Calculated properties

Task: estimate the MACE-MPA-0 (machine-learned potential) result for Ca3Sc2O7 [I4/mmm].
Answer: volume 14 Å3/atom

Task: estimate the MACE-MPA-0 (machine-learned potential) result for PtCuGaMg [F-43m].
Answer: volume 15 Å3/atom

Q: What does MACE-MPA-0+D3(BJ) (machine-learned potential) give for B2Br3I3 [Pm]?
A: The volume is 37 Å3/atom.

Task: estimate the PBEsol result for Sc3N [R-3c] (-1% isotropic strain within the (10-10) plane).
Answer: volume 17 Å3/atom